With HSE06, we obtain for a H–C defect pair (H_{i}–C_{i}) in 4H-SiC (4H polytype, charge 0, spin 1/2, about Cs symmetry, nucleus: Si with 4 C at 1.81 to 1.89 Å, 2.59 Å from the atom with the most spin, mean of 2 alike) a net spin on the atom (in its Voronoi cell) of 0.032 electrons, a net s spin on the atom (in its PAW sphere) of 0.009 electrons, a net p spin on the atom (in its PAW sphere) of 0.018 electrons and a net d spin on the atom (in its PAW sphere) of 0.005 electrons.

With r²SCAN, we obtain for Ge (Fd-3m) (compression ∥ [110], all other σ_ij = 0) a lowest phonon frequency (over a small supercell's wavevectors without the translations, negative if imaginary, at 14% compressive strain) of 1.51 THz.

With ωB97M-V//ωB97X-D3(BJ), we obtain for the gas-phase dissociative ionization e⁻ + GaH2(OSiMe3) → GaH(OSiMe3) + H⁺ + 2 e⁻ (remark: not checked against measurements) a thermochemical threshold energy at 0 K of 16.78 eV.

Calculations on SiHCl3 on clean NiAl(110) (coverage 1.08 per nm², reacted: split into SiHCl2 (on Ni) and Cl (on Al and Ni), 1 Si-Cl bond opened) with r²SCAN+rVV10 (remark: this method missed its lab check; other products may be lower) yield a reactive adsorption energy from the gas (negative if exothermic) of -1.41 eV.

With r²SCAN molecular dynamics, we obtain for one impact of a neutral 5 eV Ar atom on graphite(0001) (incident at 45° from the normal, on a line that passes 1.47 Å from C at the top and 0.92 Å from C at the top, slab at 0 K) (remark: not checked against measurements; the total energy wasn't well conserved; one trajectory, not a mean) a kinetic energy of the reflected Ar of 2.71 eV and a share of its energy that the reflected Ar keeps of 54.3 %.

With LAK on r²SCAN geometries, we obtain for an O atom (bonded to 1 Ga and 2 Zn at 1.85 to 1.94 Å) in a-Ga-Zn-O (cation ratio Ga:Zn = 1:1) (pristine structure from quench run 2) (remark: such values missed their lab check; a learned potential made the glass) a quadrupole coupling C_Q of ¹⁷O of 4.87 MHz.

With HSE06, we obtain for a C–B defect pair (CSi–BSi) in beta-Si3N4 (P6_3/m) (lowest formation energy configuration for each q) (remark: the supercell may bias an open shell's anisotropy; not checked against measurements) a slope of the formation energy with tensile biaxial strain in the (001) plane (charge 0) of 121 meV/%, a slope of the formation energy with tensile strain under uniaxial stress along [100] (charge 0, minimum over orientations) of -27 meV/% and a slope of the formation energy with tensile strain under uniaxial stress along [100] (charge 0, maximum over orientations) of 151 meV/%.

With LAK on r²SCAN geometries, we obtain for an O atom (neighbours Zn at 1.93 Å (which has 4 O), Zn at 1.95 Å (4 O), In at 2.09 Å (4 O); 2.31 Å from the defect) at an O vacancy (charge +1; the missing O was bonded to 1 In, 1 Ga and 2 Zn; nearest metals Zn at 1.9 Å, Ga at 2.0 Å, In at 2.5 Å, Zn at 2.9 Å and Ga at 3.7 Å) in a-InGaZnO4 model prepared by cooling at 3 K/ps (remark: not checked against measurements; a learned potential made the glass; this form is never the stable one in HSE06) an isotropic ¹⁷O hyperfine coupling of -37.9 MHz, a principal ¹⁷O hyperfine value (smallest in size) of -27.4 MHz, a principal ¹⁷O hyperfine value (middle in size) of -27.5 MHz and a principal ¹⁷O hyperfine value (largest in size) of -58.7 MHz.

Calculations on an isolated pair of neutral P and Mn atoms (lowest electronic state found, relative to the separate atoms) with scalar-relativistic LDA (remark: not checked against measurements) yield an interaction energy (0.2 Å apart) of 7212.7 eV, an interaction energy (0.25 Å apart) of 4613.4 eV, an interaction energy (0.3 Å apart) of 3025.4 eV, an interaction energy (0.35 Å apart) of 2047.2 eV, an interaction energy (0.4 Å apart) of 1436.2 eV and an interaction energy (0.45 Å apart) of 1036.7 eV.

With transition-state theory on optB88-vdW//r²SCAN+rVV10 (no better than guessing on published processes), we obtain for the initial uptake of dichlorobis(cyclopentadienyl)hafnium with no inhibitor on Cu2O(100) (native Cu oxide model, 5.6 bridging OH/nm²) vs. a-SiO2 (4.1 OH/nm²) (precursor supplied at 10 Pa) (remark: r2SCAN+rVV10 missed its lab check on sticking probabilities; first steps on ideal surfaces, not a film's selectivity; one patch of a glass that a learned potential made; the limits are for a further step that takes 1 s or no time; the reference surface relaxed to a lower form; the slab has a lower form; this approach missed its lab check on selectivity; uptake on SiO2 may be too low) a lower limit of log10 of the uptake rate on oxidised Cu over that on SiO2 (150 °C) of 0.0 and a upper limit of log10 of the uptake rate on oxidised Cu over that on SiO2 (150 °C) of 1.0.

Calculations on gaseous SeCl(OEt) (name: chloro(ethoxo)selenium) with ωB97M-V//ωB97X-D3(BJ) yield a change in the cation's energy on relaxing from the neutral's geometry of -0.35 eV and a change in the anion's energy on relaxing from the neutral's geometry of -1.57 eV.

Calculations on an O–O defect pair (O_{i}–O_{i}) in alpha-quartz SiO2 (P3_221) (charge 0, spin 1, about C1 symmetry, nucleus: O with 2 Si at 1.60 to 1.61 Å, 2.47 Å from the atom with the most spin) with r²SCAN on HSE06 geometries yield a quadrupole coupling eQVzz/h of ¹⁷O of -6.18 MHz and a net spin on the atom (in its Voronoi cell) of 0.002 electrons.

Calculations on Al in an interstitial position (Al_{i}) in beta-MoSi2 (P6_222) with r²SCAN with HSE06 band edges (remark: an unsure finite-size correction; a charge may not be stable; a lower state may be missing; the guest may have taken a host atom's site; this method missed its lab check on levels) yield a zero phonon line (electron capture at charge +2) of 0.28 eV, a relaxation energy (electron capture at charge +2) of 0.08 eV and an emission width at 300 K (electron capture at charge +2) of 0.15 eV.

With PBEsol, we obtain for the Ni_Al substitutional defect at the (101) symmetric [010]-tilt grain boundary in θ-CuAl2 (Γ = 1/0.92 atoms/nm²) (remark: not checked against measurements; a lower structure of the clean boundary exists) a Rice-Wang change in the work of separation per solute atom (negative if embrittling) (solute left where the cleavage finds it) of 0.83 eV.

Calculations on HI* + F* → HF* + I* on Ru(0001) with r²SCAN+rVV10//rev-vdW-DF2 (remark: the same calculation in rev-vdW-DF2 missed its lab check; a lower minimum lies just before the saddle; the top lies below the separated reactants or products) yield an activation barrier from the separately adsorbed reactants of -0.20 eV.

Calculations on O_i in an Mo(110)/a-Al2O3/Mo(110) stack (z = 3.8 Å from the electrode's outer plane, interface 1, within a-Al2O3, 8.9×10¹³ cm⁻²) with LAK (remark: one site in one model; includes another atom's leaving its site; unstable Bader basins) yield a number of Bader electrons that the electrode gains from the defect of -1.49 and a Bader charge of the O atom of -1.74 e.

With harmonic transition-state theory on rev-vdW-DF2, we obtain for the reaction Al(CH3)Cl2* → AlCl2* + CH3* on Mo(110) (remark: this method missed its lab check on barriers; no saddle, as the path falls straight to the products; a reactant or product has no intact minimum; further bonds break past the saddle) a log10 of the backward rate constant in s⁻¹ (300 °C, per site at unit coverages) of 8.1.

With r²SCAN+rVV10//rev-vdW-DF2, we obtain for surface-bound Cl atom on Al-terminated Al3Ti(110) (remark: the same calculation in rev-vdW-DF2 missed its lab check) an adsorption energy (negative if bound) of -3.74 eV and a formation energy (against HCl(g) and H2(g)) of -1.47 eV.

Calculations on a Zn atom (bonded to 4 O at 1.94 to 2.00 Å) in amorphous In-Ga-Zn-O (In:Ga:Zn = 5:1:6) (pristine structure from quench run 4) with r²SCAN with semicore states (remark: such values missed their lab check; a learned potential made the glass) yield a quadrupole coupling C_Q of ⁶⁷Zn of 23.1 MHz.

With HSE06 at r²SCAN's lattice, we obtain for interstitial O in monoclinic HfO2 (P21/c) (charge 0, at a 3-fold site of O, C1 symmetry) a bond length O-O (at the defect) of 1.452 Å.

Calculations on a free-standing (100) slab of antipolar orthorhombic (Pbca) Hf0.5Zr0.5O2 with 6 cation layers (top and bottom each with 1 NH instead of O per 27 Å² cell, alternating atomic layers of Hf and Zr, (hkl) in the 10.0 × 5.2 × 5.1 Å setting) with one-shot HSE06 on r²SCAN+rVV10 orbitals and geometries (remark: not checked against measurements) yield a surface energy (mean of both faces, relative to the crystal and free NH3 and H2O at 0 K) of 2.5 J/m², an energy relative to the bulk monoclinic (P21/c) phase and free NH3 and H2O at 0 K of 748.9 meV per cation, an energy of the crystal that it was cut from relative to the bulk monoclinic (P21/c) phase of 54.8 meV per cation and an energy change from the bare film (per O replaced by NH, taking up NH3 and giving off H2O, negative if favorable) of 1.105 eV.

Calculations on anatase-type TiO2 with Ti-site co-doping by 1 La and 1 Sb per 8 formula units (space group P1, fully optimized lattice, most stable atomic arrangement found, axes referred to ideal anatase with a ≤ b) with PBEsol (remark: the same calculation in r2SCAN+rVV10 missed its lab check; the cell is polar, so this may be a frozen ferroelectric's response) yield a soft-mode frequency along a of 243 cm-1, a soft-mode frequency along b of 41 cm-1, a soft-mode frequency along c of 236 cm-1, a soft-mode share of the ionic permittivity along a of 0.14, a soft-mode share of the ionic permittivity along b of 0.30 and a soft-mode share of the ionic permittivity along c of 0.11.

With RPBE, we obtain for Br2 adsorbed on bare CoSi2(111), ending in a Si-Co-Si trilayer (coverage 0.91 per nm², reacted: split into 2 × Br (on Co and Si), 1 Br-Br bond opened) a shortest bond from adsorbate Br to surface Si of 2.39 Å.

With ωB97X-D3(BJ), we obtain for the reactant complex of the gas-phase oxidative addition Ru(PhEt) + NH3 → RuH(PhEt)(NH2) (triplet; PhEt: ethylbenzene) a total Hirshfeld charge on the first reactant's atoms of -0.18 e and a net spin population on the first reactant's atoms of 1.93.

Calculations on the gas-phase dissociative ionization e⁻ + SnCl2(CO) → SnCl(CO) + Cl⁺ + 2 e⁻ with ωB97M-V//ωB97X-D3(BJ) (remark: not checked against measurements) yield a thermochemical threshold energy at 0 K of 16.92 eV.

With r²SCAN, we obtain for polar orthorhombic (Pca21) HfO2 with Ti on 6.25% of the cation sites (unstressed, a single quasi-random Hf30Ti2O64 supercell, uniform P reversal in which polar and spacer layers trade places) (remark: not checked against measurements) a switching barrier of 43.5 meV per formula unit, an energy of the reversed state relative to the start, with the dopants left in place of 0.0 meV per formula unit and a spontaneous polarization (half the charge switched along c) of 51.3 μC/cm².

Calculations on a missing Si atom (VSi) in sinoite (Si2N2O) (net spin moment: 0 μB for charge -2, 1 μB for charge -3, metastable defect configuration for charge -3) with r²SCAN (remark: this method missed its lab check) yield a transition level above valence band (-2/-3) of 3.02 eV and a transition level below conduction band (-2/-3) of 2.61 eV.

With PBEsol, we obtain for SrZrO3 in its perovskite form (epitaxial (001) film at -3% misfit strain, P21/m symmetry, a_pc ≤ b_pc, single-domain state at 0 K, strain held fixed) (remark: not checked against measurements) a lowest principal static permittivity of 26.1, a middle principal static permittivity of 29.4 and a highest principal static permittivity of 63.2.

With PBEsol, we obtain for (Mg, Hf)-codoped w-AlN with Mg on 8.33% and Hf on 8.33% of cation sites (single-domain (0001) epitaxial film, -1% biaxial strain, alloy modeled by one Al40Mg4Hf4N48 SQS) (remark: the same calculation in r2SCAN+rVV10 missed its lab check) a piezoelectric constant d33,f of a clamped film (along its normal) of 5.75 pm/V.

Calculations on the gas-phase reaction SnMe(NMe2)3 + H2O → SnMe(NMe2)2(OH) + HNMe2 with transition-state theory on ωB97M-V//PBE0-D3(BJ) (remark: not checked against measurements; the barrier from the reactants' complex may be much higher) yield a log10 of the rate per molecule in s⁻¹ under 100 Pa of the co-reactant (200 °C) of 1.7, a log10 of the rate per molecule in s⁻¹ under 100 Pa of the co-reactant (300 °C) of 1.8 and a log10 of the rate per molecule in s⁻¹ under 100 Pa of the co-reactant (400 °C) of 1.9.

With rev-vdW-DF2//r²SCAN+rVV10, we obtain for the etch step SOCl2(g) → Cl (on 1 Ti) + SOCl (on 1 O and 1 Ti) (SOCl2 breaking its S-Cl bond) on clean (101) surface of TiO2 (anatase, I4_1/amd) (cell area 1.16 nm²) (remark: not checked against measurements) an adsorption energy before reaction (negative if bound) of -0.70 eV and a reaction energy (from the separated reactants to the product) of -1.05 eV.

Calculations on the gas-phase dissociation SbEtCl2 → SbEtCl + Cl with B2GP-PLYP-D3(BJ)//ωB97X-D3(BJ) (remark: not checked against measurements) yield a bond dissociation energy at 0 K of 3.44 eV.